MACE-MPA-0 (machine-learned potential) predicts that Hf3TiO8 in Immm has a V/N of 12.2 A^3/atom. WC gives the (110) surface plane of NbP in I41md (5.9 Å thick film) a workfunction of 3.65 eV. vdW-DF-cx predicts that Ti7C3N4 in R3m (remark: doubtful: it includes the strain energy of another functional's geometry) has an E_f of -1.57 eV per atom. PBEsol gives the (100) surface plane of PdNiGeSi in Pmn21 (3.4 Å thick film) a workfunction of 4.74 eV. r2SCAN gives V_Hg (q = 0) in Cd2HgS3 in I-4m2 (biaxial ε∥ = +1% on (001), 30 atoms/cell) (remark: doubtful: the moment doesn't fit the electron count, so bands are partly filled on this k-mesh) a cell spin magnetic moment of 0.895 μ_B and a maximum spin magnetic moment on a single atom of 0.072 μ_B. PBEsol predicts that ZrGe3Si2N8 in R-3m has a lattice parameter along the a axis of 5.857 Å and a lattice parameter c of 14.23 Å. LDA predicts that Ga_Si in α-cristobalite SiO2 (1/8 substitution) has a cell spin magnetic moment of 1 μ_B and a maximum spin magnetic moment on a single atom of 0.156 μ_B. PBE gives the (11-20) surface plane of MgCdSe2 in P3m1 (4.3 Å thick film) an average nearest-neighbor distance of 2.544 Å, a slab thickness between the outermost nuclei of 2.638 Å and a minimum interatomic distance of 2.521 Å. HSE06 predicts that a free-standing 2D crystal of InGaSe2 in R3m (layer number N = 1) (remark: doubtful) has a conduction band minimum below the vacuum level of 4.05 eV. PBE gives Bi substituting for Ge (site 5 of 5) in Ni8Ge5Si3 in Pm (1 in 10) a ΔE_sub of 1.76 eV. PBEsol gives a sheet of BiSb3S2Te4 a conduction band minimum below the vacuum level of 4.35 eV. PBE predicts that the (11-20) surface plane of CdZnSSe in R3m (4.1 Å thick film) has a conduction band minimum below the vacuum level of 3.72 eV. rev-vdW-DF2 gives the (001) surface of rock-salt BaO in Fm-3m (16.8 Å film) a computed Eg of 1.91 eV. In experiments on bulk BaO (Fm-3m), the band gap is 3.9 eV. LDA predicts that TiS3 in P21/m (remark: doubtful: it includes the strain energy of another functional's geometry) has an E_f of -1.20 eV per atom. r2SCAN+D4 gives V_N (q = 0) in willemite-II Si3N4 (28 atoms per supercell) a cell spin magnetic moment of 1 μ_B and a maximum spin magnetic moment on a single atom of 0.103 μ_B. PBE gives NaPF6 in Fm-3m a computed smallest direct gap of 7.035 eV.